DFT results

We ran r2SCAN+rVV10 on a Cl atom (bonded to H, and to Ru of the surface) of intact adsorbed HCl on pristine ruthenium (0001) substrate (surface coverage 0.99 nm⁻²) (remark: at best metastable, as a reacted form is lower) and found that its bond distance R(Cl–H) is 1.30 Å, its chlorine–ruthenium bond distance to the surface is 2.57 Å and its height h above the top non-H atom of the adsorbate-free slab is 2.6 Å.